DFT results

HISS gives Al_Sn in Hf3C2Sn MAX phase (1 in every 6 substituted) a near-Fermi-level density of states (DOS, window half-width ≈ 0.4 eV) of 0.203 states/eV per atom.
r²SCAN gives S_N in Sr4N2HBr (R-3m) (1 in every 8 substituted) a lattice parameter a of 3.925 Å, a lattice constant c of 40.91 Å, a ⟨d⟩ from the doped site to its 6 NNs of 2.830 Å and a volumetric strain based on volume per atom of 2.708 %.
MACE-MPA-0 (machine-learned potential) gives Cr substituting for Fe in MnFe3Si4 (R3) (1 in 12) a substitution energy of 0.5 eV.
r2SCAN+SOC gives the (100) surface of Rh2Pt (I4/mmm) (5.4 Å film) (remark: doubtful: it includes the strain energy of another functional's geometry) a surface energy γ of 2.5 J m-2.